{"compound": "bixbyite La2O3", "system": "ruthenium interstitial defect (Ru_{i})", "method": "r2SCAN", "Q_Bader(Ru), q = +5 [e]": 1.96, "Q_Bader(Ru), q = +4 [e]": 1.65, "Q_Bader(Ru), q = +3 [e]": 1.34, "Q_Bader(Ru), q = +2 [e]": 0.93, "Q_Bader(Ru), q = +1 [e]": 0.54, "Q_Bader(Ru), q = 0 [e]": 0.11}
{"compound": "B at a subsurface interstitial site of the Si/Ti-terminated TiSi(210) surface", "system": "axes b < c < a, 1.0 B atoms/nm², most stable site 2.15 to 4.3 Å deep", "method": "BEEF-vdW on rescaled rev-vdW-DF2 geometries", "remark": "the same calculation in rev-vdW-DF2 missed its lab check on pure metals", "E_abs = E(host + B) − E(host) − [E(BH3, gas) − 3/2 E(H2, gas)] [eV]": 0.13, "ΔE relative to on-surface B [eV]": -0.57}